First-principles data

| crystal | system | functional | remark | result |
|---|---|---|---|---|
| amorphous SiO2 with 4.1 OH per nm² | reaction O-H* + Hf(NO3)4 → O-Hf(NO3)3* + HNO3 at a full inhibitor layer of bis(dimethylamino)dimethylsilane (bound by SiMe2(NMe2)2 + H* → SiC4H12N* + C2H7N; 2.1 per nm²), 1.45 nm² cell, gas at 10 Pa | transition-state theory on optB88-vdW//r2SCAN+rVV10 | not checked against measurements; from a constrained structure, not a true saddle; one patch of a glass that a learned potential made; the slab has a lower form; with estimated vibrations | log10(r_net / s⁻¹) per site at 150 °C, competing reactions neglected -4.0; log10(r_net / s⁻¹) per site at 250 °C, competing reactions neglected -3.6; log10(r_net / s⁻¹) per site at 350 °C, competing reactions neglected -3.3 |
| a-Si3N4 with 4.3 NH2/nm² and 4.3 NH/nm² | reaction C5H7O2* + H* → Hacac at a full inhibitor layer of acetylacetone (enol) (bound by Hacac + NH2* → C5H7O2* + NH3; 3.4 per nm²), slab cell with a surface area of 1.16 nm² | transition-state theory on ωB97M-V//r2SCAN+rVV10 | r2SCAN+rVV10 missed its lab check on layers' densities and losses; a higher saddle may lie on the way; from a constrained structure, not a true saddle; its edge-sharing tetrahedra may be unusually reactive; one patch of a glass that a learned potential made; the loss may only thin the layer; the product isn't quite the equation's; the slab has a lower form; with estimated vibrations | log10(r_net / s⁻¹) per site at 150 °C, competing reactions neglected -40.1; log10(r_net / s⁻¹) per site at 250 °C, competing reactions neglected -29.9; log10(r_net / s⁻¹) per site at 350 °C, competing reactions neglected -22.9; log10(r_net / s⁻¹) per site at 450 °C, competing reactions neglected -17.9 |
| bare Ru(0001) | reaction RuCpEt(CO)2 → Ru(C5H5)Et(CO)* + CO* (RuCpEt(CO)2 = dicarbonyl(cyclopentadienyl)(ethyl)ruthenium) at a full inhibitor layer of bis(dimethylamino)dimethylsilane (bound by SiMe2(NMe2)2 → SiC6H17N2* + ½ H2; 1.9 per nm²), 1.57 nm² cell, gas at 10 Pa | transition-state theory on r2SCAN+rVV10 | not checked against measurements; an unconfirmed saddle; the inhibitors move aside, over an unknown barrier; the product can fall back, so it assumes a further step that takes 1 s; with estimated vibrations | log10(r_net / s⁻¹) per site at 150 °C, competing reactions neglected -9.0; log10(r_net / s⁻¹) per site at 250 °C, competing reactions neglected -7.9; log10(r_net / s⁻¹) per site at 350 °C, competing reactions neglected -8.2 |
| W (110), bare | reaction [C2H5O]* + HfCl4 → Cl* + [C2H5O]HfCl3 at a full inhibitor layer of ethanol (bound by EtOH → C2H5O* + ½ H2; 6.7 per nm²), less one molecule per cell,, 1.48 nm² supercell, gas pressure 10 Pa | transition-state theory on optB88-vdW//r2SCAN+rVV10 | not checked against measurements; from a constrained structure, not a true saddle; the reference layer relaxed to a lower form; the separated products may be too high; the top may be a constrained point on the way into the layer; with estimated vibrations | log10(r_net / s⁻¹) per site at 150 °C, competing reactions neglected -9.3; log10(r_net / s⁻¹) per site at 250 °C, competing reactions neglected -7.7; log10(r_net / s⁻¹) per site at 350 °C, competing reactions neglected -6.5 |